Calculated properties

F-decorated O vacancy near the SiO₂/Si(001) interface in model 3, 0.4 Å into the amorphous SiO2 from interface 1; DFT-HSE06 (remark: one site in one model; the passivant doesn't stay bonded at the defect; its rebonding leaves an atom further out short of a bond; its depth differs with its charge); spin-only total magnetic moment of the supercell, charge state -1: 0.00 Bohr magnetons; length of the shortest bond formed by the F atom, with Si, charge state -1: 1.578 Å; IAO charge on the fluorine atom (q = -1): -0.55 e
gas-phase abstraction Ti(CH3)2Cp2 + CH3 → Ti(CH2)(CH3)Cp2 + CH4; transition-state theory with Eckart tunneling on PW6B95-D3(BJ)//ωB97X-D3(BJ) (remark: not checked against measurements); log10(k_∞/cm³ molecule⁻¹ s⁻¹) at 100 °C: -16.8; log10(k_∞/cm³ molecule⁻¹ s⁻¹) at 200 °C: -16.1; log10(k_∞/cm³ molecule⁻¹ s⁻¹) at 300 °C: -15.6; log10(k_∞/cm³ molecule⁻¹ s⁻¹) at 400 °C: -15.2
wurtzite GaN (space group P63mc, no. 186), technetium atom occupying a gallium lattice site, charge +1, spin 1/2, about Cs symmetry, nucleus: Ga with 4 N at 1.94 to 1.97 Å, 3.28 Å from the atom with the most spin, mean of 2 alike; DFT-HSE06 (remark: the isotropic part lacks core polarization); isotropic hyperfine parameter a(⁶⁹Ga): 6.24 MHz; axial hyperfine coupling constant b of ⁶⁹Ga (with A∥ = a + 2b): 1.51 MHz
zinc-blende carborundum, oxygen substituting for carbon (O_C), net spin 0 μB at charge +2 and 1 μB at charge +1; DFT-HSE06 (remark: such values missed their lab check); emission bandwidth at 0 K for hole capture by a center of charge +1: 0.27 eV
the reaction Al(CH3CH(CH2)CH3)2(Me-amd)* → Al(CH3CH(CH2)CH3)2* + Me-amd* on Al-terminated Ni2Al3(10-11), Me-amd: N,N'-dimethylacetamidinate; rev-vdW-DF2 (remark: this method puts whole depositions too far uphill); reaction energy with each species adsorbed separately: -0.33 eV
HfZrO₄ (hafnium zirconate) (space group Pc), fluorine–tungsten defect pair (F_O–W_Hf), polar orthorhombic phase, Hf and Zr in alternate (001) planes, charge +1, spin 1, on the O site with 2 Hf and 1 Zr at a mean 2.11 Å, about C1 symmetry, nucleus: Zr with 7 O at 2.03 to 2.29 Å, 3.38 Å from the atom with the most spin; r2SCAN on HSE06 geometries (remark: not checked against measurements); ⁹¹Zr nuclear quadrupole coupling constant (NQCC): 22.3 MHz
isolated slab with 6 metal-atom layers built from bulk P42/nmc HfO₂ in the (001) orientation, indexed on a 3.6 × 3.6 × 5.2 Å cell, with 4 H2O taken up on each face per 25 Å² cell; HSE06 on r2SCAN+rVV10 geometries (remark: not checked against measurements; it may have no barrier to the lower form; some molecules are loosely bound and turn easily; sensitive to the arrangement of H; only metastable; the k-mesh can miss a band edge); E_vac − E_VBM averaged over both surfaces: 8.18 eV; electron affinity χ (two-surface average): 2.00 eV; computed band gap E_g (counting any surface states): 6.18 eV
interstitial Rh in a-Si:H with 10 at.% H, charge +1, mean over cells' lowest sites; DFT-r2SCAN (remark: a learned potential made the glass); net spin moment: 0.0 Bohr magnetons
atomic O on the Ru(10-10) surface, the most weakly bound atom of an adsorbed layer of 4.3 O atoms/nm² (3 per cell), with the others left on the surface, most stable site; rev-vdW-DF2; z(O) − z(top atoms of clean surface): 1.08 Å; O–Ru nearest-neighbour distance: 1.99 Å; distance from O to its nearest O neighbor in the adlayer: 2.94 Å; O Bader charge: -0.79 e
gas-phase TaH₃I₂···BH₃ adduct formed prior to ligand exchange to TaH₄I and BH₂I, singlet; PW6B95-D3(BJ)//ωB97X-D3(BJ) (remark: not checked against measurements); enthalpy relative to the separated reactants at 298 K: -219.6 kJ/mol
Cl migration from CuCl* onto adsorbed Al(CH₃CH(CH₂)CH₃)3, leaving Al(CH₃CH(CH₂)CH₃)3Cl* and Cu*, at the Al/Cu-terminated η2-CuAl(001) surface with axes b < c < a; harmonic transition-state theory on r2SCAN+rVV10//rev-vdW-DF2 (remark: the same calculation in rev-vdW-DF2 missed its lab check on barriers; only an estimate, as no saddle converged); log10 of the reverse rate constant in s⁻¹ at 300 °C, per site at unit coverages: 2.3
the reaction CH3CH2CH2C* → CH3CH2CHC* + H* on Al/Cu-terminated θ-CuAl2(101); rev-vdW-DF2; length of the breaking C-H bond in the transition state: 1.51 Å; imaginary frequency of the transition state (magnitude, rigid slab): 1003 1/cm; net adsorbate charge at the transition state from Bader analysis: -1.72 e; E_ZPE(TS) − E_ZPE(IS): -0.15 eV